PET-OMat-S (machine-learned potential) predicts that La2Mn2CGa2 [C2/m] (remark: without LO-TO splitting) has a maximum zone-center phonon frequency (no LO-TO splitting) of 586 1/cm.
PBEsol predicts that Zn5HgS5Se [P3m1] (uniaxial strain ε = -0.8% along [0001]) has a volume per atom of 20.6 Å3/atom.
HSE06 predicts that Cu7V [Fm-3m] has a volume per atom of 12.6 Å3/atom.
PET-MAD-S 1.6 (machine-learned potential) gives Ag3Ba2Se2S2 [I4/mmm] a wavenumber of the lowest-lying optical phonon at the Brillouin zone centre (negative if imaginary) of 12.29 1/cm.